DFT results

When an O atom (bonded to 3 Ga; 3.68 Å from the defect) at interstitial H (charge -1; as a hydroxyl; nearest metals Ga at 2.4 Å, Ga at 2.5 Å, Ga at 2.5 Å, In at 2.9 Å and Ga at 3.2 Å) in amorphous In-Ga oxide (In:Ga = 1:2) is calculated with r2SCAN (remark: such values missed their lab check; a learned potential made the glass; metals trap two of the electrons, and in HSE06 such forms are almost never as stable as charge +1), the quadrupole coupling C_Q of ¹⁷O is 5.23 MHz and the field-gradient asymmetry η is 0.30.
We ran ωB97M-V/SMD//B3LYP-D4 on the wet-etch step in which H3PO4 in water breaks the Ge-O bond of the GeO cluster model Ge(OH)-OGeOH (3 further explicit waters, etchant at 1 mol/L, associative path) (remark: this method missed its lab check; no saddle was found, so a constrained structure stands in for it) and found that its Gibbs energy of the first transition state relative to the separated reactants (Ge-O forms, 25 °C) is 17.0 kJ/mol and its Gibbs energy of the third transition state relative to the separated reactants (Ge-O forms and Ge-O breaks, 25 °C) is -3.6 kJ/mol.
When MgZnO2 in space group Pmc2₁ doped to 1.3×10²¹ cm⁻³ with Si on the Zn sublattice (6.25% of sites) (ordered alloy, periodic array of neutral dopants, at the undoped r2SCAN lattice, no spin-orbit coupling) is calculated with TASK on r²SCAN geometries (remark: not checked against measurements), the shift of the valence band edge on doping (aligned at the host's cores) is -0.011 eV, the spectral weight kept by the valence band edge is 84 %, the share of the valence band edge on Si is 0.0 %, the shift of the conduction band edge on doping (aligned at the host's cores) is -0.248 eV, the spectral weight kept by the conduction band edge is 98 % and the share of the conduction band edge on Si is 1.2 %.
We ran HISS on an O vacancy near the interface of orthorhombic HfO2(100) on amorphous Al2O3 (1.0 Å into the amorphous Al2O3 from interface 2, at a site bonded to 2 Al + 1 Hf) (remark: one site in one model; shallow levels aren't counted; a lower structure may be missing) and found that its stable charge with the Fermi level at the VBM of orthorhombic HfO2 is 2 e and its stable charge with the Fermi level at the CBM of orthorhombic HfO2 is 0.00 e.
When a vacancy–H defect pair (V(Ge)–H(i)) in germanium (Ge) (at the measured lattice, charge -2, spin 1/2, about Cs symmetry, nucleus: Ge with 4 Ge at 2.46 to 2.52 Å, 4.47 Å from the atom with the most spin, mean of 2 alike) is calculated with HSE06 (remark: probably depends on the cell's size; sensitive to the k-mesh; the isotropic part lacks core polarization), the principal ⁷³Ge hyperfine value (smallest in size) is -5.03 MHz, the principal ⁷³Ge hyperfine value (middle in size) is -5.08 MHz and the principal ⁷³Ge hyperfine value (largest in size) is -7.45 MHz.
When the reaction AlH(N(CH3)2)2* → Al(N(CH3)2)2* + H* on Al-terminated D023-ZrAl3(110) is calculated with RPBE//rev-vdW-DF2 (remark: this method puts whole depositions too far uphill), the reaction energy (each species adsorbed separately) is 0.14 eV.
When an Al–O defect pair (Al(Zn)–O(i)) in IGZO (InGaZnO4) [#10] (with its cations ordered, net spin 0 μB at charge +1 and 1 μB at charge 0, in a metastable form at charge +1) is calculated with HSE06 (remark: one charge is never the lowest (negative U)), the transition level above valence band (+1/0) is 2.02 eV and the transition level below conduction band (+1/0) is 1.00 eV.
We ran B3LYP-D4/C-PCM with no outer waters on the [Te(HO2)(OH)3] species in an aqueous medium (seesaw, singlet, ligand bound by 1 O, protonated at O; ligand, in any protonation state: peroxide) and found that its O-H bond length of the most positive H is 0.975 Å, its zero-point energy is 148.6 kJ/mol and its coordination number of Te is 4.
When Si diffusion along the Σ7 (21-30)[0001] symmetric tilt grain boundary in hcp Ru is calculated with RPBE (remark: the same calculation in r2SCAN missed its lab check; may depend on the cell's width), the activation energy in the easiest direction minus the bulk's is -2.24 eV and the activation energy in the easiest direction minus the bulk's, plus the segregation energy is -3.54 eV.
We ran B3LYP-D4/C-PCM on the second transition state in the aqueous cleavage of the Si-O bond of Si(OH)3-OSiH3 (a cluster model of SiO2) by HF2⁻ (6 further explicit waters, etchant at 1 mol/L, associative path; at this point: Si-O breaks and H transfer) and found that its Si-O distance (bond to the leaving group) is 1.981 Å and its magnitude of the imaginary frequency is 80 cm-1.
We ran r2SCAN on B GB diffusion, Σ5 (001) twist boundary in fcc Ir (remark: this method missed its lab check) and found that its energy of the substitutional B above the most stable state of B there is 0.83 eV and its energy of the interstitial B above the most stable state of B there is 0.00 eV.
We ran r²SCAN+rVV10 on (001)-oriented tetragonal P4mm PbTiO3 sandwiched between SrO-terminated SrRuO3(001) (bottom) and Pt(001) (top), with the electrodes shorted (17 cation planes thick, ending in TiO2, cubic perovskite SrRuO3 and fcc Pt strained to fit the film, abrupt single-domain model, polarized away from the top interface, reached by spontaneous reversal from the opposite polarity) (remark: not checked against measurements; carriers spilled into the film in r2SCAN+rVV10, so barriers and fields reflect a pinned band edge, not the interface) and found that its out-of-plane zero-field polarization of the structure in the film's middle is 73.0 μC/cm² and its electric displacement field in the film's middle is 71.0 μC/cm².
When Ni at an interstitial site (Ni(i)) in rhombohedral BTO is calculated with DD-RSH-CAM, the distance from the Ni atom to its nearest neighbour, O (charge +4) is 1.78 Å, the distance from the Ni atom to its nearest neighbour, O (charge +3) is 1.79 Å, the distance from the Ni atom to its nearest neighbour, O (charge +2) is 1.86 Å, the distance from the Ni atom to its nearest neighbour, O (charge +1) is 2.01 Å and the distance from the Ni atom to its nearest neighbour, O (charge 0) is 2.01 Å.
We ran TASK on interstitial O near the interfaces of the Hf0.5Zr0.5O2/SiO2 stack on Si(001) (1.9 Å into the amorphous Hf0.5Zr0.5O2 from interface 2, the first interface of SiO2 with Hf0.5Zr0.5O2, bonded to 2 Hf + 1 O at charge 0, bonded to 2 Hf + 1 Zr at charge -2) (remark: one site in one model; shallow levels aren't counted) and found that its stable charge across the gap of Si is -2 e.
When the reaction Hf(CH3COO)2* + 2 Cl* → Hf vacancy + HfCl2(CH3COO)2(g) at a top Hf atom (originally bonded to 4 O and 3 Cl) on chlorinated m-HfO2(-111), Cl areal density 9.2 × 10¹⁴ cm⁻² (1.31 nm² cell) is calculated with HSE06-D3(BJ)//r²SCAN+rVV10 (remark: not checked against measurements; includes the strain of a crowded layer; may include a rearrangement of the surface), the desorption energy of the etch product is 3.08 eV.
We ran r2SCAN on amorphous Ta2O5 with one added Y atom (charge +3, mean over cells' lowest sites) (remark: a learned potential made the glass) and found that its Bader charge of Y is 2.31 e and its net spin moment is 0.0 μB.